Ag₆Hf₃TiZr₂ (Cmm2) by PET-OMat-S (machine-learned potential) → Hill shear modulus 47.26 GPa, Hill Young's modulus E_H 123.6 GPa, highest zone-center phonon frequency of the computed cell 218.1 cm-1, alloy formation enthalpy from the P4mm parent compounds HfZrAg₂ and HfTiAg₂ 6.533 meV per atom, Poisson's ratio ν_H in the Hill approximation 0.307, longitudinal acoustic velocity (polycrystalline average) 4.114 km/s
CaSnTeO6 (P312), (11-20) surface, 5.3 Å film by HISS → IP 8.78 eV
Au3Ge2 (P-1), (100) surface, 14.7 Å film by hybrid DFT (HSE06) (remark: doubtful: it includes the strain energy of another functional's geometry) → surface energy per unit area 0.54 J/m2
La3AgAl3Ge2 (P-62m), (10-10) surface, 12.6 Å film by DFT (r2SCAN) → work function φ 2.36 eV
AuZr₃ (P4/mmm), (1 1 0)-oriented surface, thickness t = 4.5 Å by MS-B86bl → electronic DOS in a window of about ±0.2 eV centered on the Fermi energy 1.373 states/eV per atom
AlBaGa₃ (I4mm) by DFT (PBEsol) → bulk modulus B_0 54 GPa
Ir₃Nb (Pm3̄m), Hf-for-Ir substitution (Hf_Ir), 1 of 24 replaced by PBEsol+DMFT → max. long-lived d moment (PM state) 0.075 Bohr magnetons, instantaneous d-shell moment (maximum over sites) 1.696 Bohr magnetons
Ge₂Hf₂Nb (P4/mbm) by optB88-vdW (remark: doubtful: it includes the strain energy of another functional's geometry) → enthalpy of formation -0.59 eV atom⁻¹
Ir₂Si (Fm3̄m), (3 1 1)-oriented surface, thickness t = 11.8 Å by hybrid DFT (HSE06) → calculated band gap 0.00 eV
AlCTa₂ MAX phase (P6₃/mmc), (112̄0)-oriented surface, thickness t = 7.7 Å by hybrid DFT (HSE06) → electronic DOS in a window of about ±0.2 eV centered on the Fermi energy 0.477 states/eV per atom
AsAuC₂Mn₄ (P6̄m2), (112̄0)-oriented surface, thickness t = 5.9 Å by DFT (r2SCAN) → ⟨d_NN⟩ 2.105 Å, vertical distance between the film's topmost and bottommost nuclei 5.396 Å, separation of the closest pair of atoms 1.922 Å
SnPt4S10 (P-1), In substituting for Pt (site 2 of 2), 1 in 8 by r2SCAN+rVV10 → substitution energy 0.38 eV
BaMgAu2Zn (I-4m2), (100) surface, 4.3 Å film by r2SCAN+SOC → work function φ 2.82 eV
Co₂MgNb, slab model of the (110) surface, ca. 11 Å thick, outermost magnesium exchanged for gallium by hybrid DFT (HSE06) (remark: doubtful) → work function φ 4.19 eV
Cu2InMnSe4 (I-42m), Mg substituting for In, 1 in 4 by DFT (PBEsol) → substitution energy -0.81 eV
Ca2Pb (Pnma) by vdW-DF2 (remark: doubtful: it includes the strain energy of another functional's geometry) → enthalpy of formation -0.54 eV atom⁻¹ [measured: formation enthalpy -212 kJ/mol (298 K)]